Computed values

AuGeP (R3m, No. 160); B1WC; computed band gap 1.33 eV
Ga2NSb (Pmc21), +2.4% uniaxial strain along [100]; r²SCAN+SOC; computed band gap 0.00 eV
zinc-blende cadmium sulfide (F-43m, No. 216), +4.5% [001]/[110] shear strain; SCAN0; computed band gap 2.88 eV [measured: unstrained CdS (sphalerite, F-43m): band gap 2.42 eV (298 K)]
Cd2SrO3 (P-3m1, No. 164); WC; computed band gap 0.75 eV
Nb2Ru (Fmmm); BLYP; computed band gap 0.00 eV
Lu2Y2GaN5 (R-3m), on the lattice of Lu2In2GaN5; PBE0; computed band gap 1.89 eV
strontium aluminum niobate (Fm-3m, No. 225); DD-r²SCANH; computed band gap 5.48 eV
Zn5S4Te (I-4m2); vdW-DF3-opt2; computed band gap 0.91 eV
AlNbO4 (Cmmm), +2% biaxial strain in the (100) plane, other dimensions held; DD-r²SCANH; computed band gap 3.75 eV
CaPd2SiAs (Fmm2, No. 42); DFT-PBEsol; computed band gap 0.00 eV
ScSbTe (P4/nmm, No. 129); WC; computed band gap 0.00 eV
Mn2PtB2 (Cmmm, No. 65); DFT-HSE06; computed band gap 0.00 eV